First-principles data

## Ni3Co3Ir in No. 160
BEEF-vdW results
remark: doubtful: it includes the strain energy of another functional's geometry
ΔEf: 0.06 eV/atom

## HfNb2WC3 in R3m, at 3 GPa
DFT (PBEsol) results
density of electronic states g(E) within roughly 0.2 eV on either side of the Fermi level: 0.405 states/eV per atom

## InTi2Si in No. 123
PET-OMAD-S (machine-learned potential) results
ΔEf: -0.44 eV/atom

## Mg2Si in Fm-3m
DFT (r2SCAN) results
Poisson's ratio (Voigt–Reuss–Hill average): 0.161
longitudinal acoustic velocity (polycrystalline average): 7.982 km s⁻¹
polycrystalline shear wave velocity: 5.074 km s⁻¹
θD^el: 601.0 K
experiment: Poisson's ratio = 0.18, Debye temperature = 450 K (300 K)

## ordered TiSi0.5Ge0.5 in No. 47
DFT (r2SCAN) results
cell volume per atom: 15.3 A^3/atom

## BaOsF6 in R-3m
DFT (r2SCAN) results
ΔEf: -2.82 eV/atom

## ScNbMnFe in P42/mmc, +1.5% biaxial strain in the (001) plane
MS-PBEl results
remark: doubtful: the cell isn't fully relaxed
net magnetic moment μ: 0.00 μB per atom

## Rh3Mn2In in No. 123
vdW-DF2 results
remark: doubtful: it includes the strain energy of another functional's geometry
ΔEf: -0.20 eV/atom

## Pt5Cr in No. 6
HSE03 results
net magnetic moment μ: 0.00 μB per atom

## W3MoO12 in I4mm
evGW@r2SCAN results
computed E_gap: 1.48 eV

## LiH3O2 in C2/m, +1.5% biaxial strain in the (001) plane, other dimensions held
r2SCAN-L results
electron band mass: 0.57 m_e

## InAg2Ni3 in No. 5, pressurized to 20 GPa
OFR2 results
computed E_gap: 0.00 eV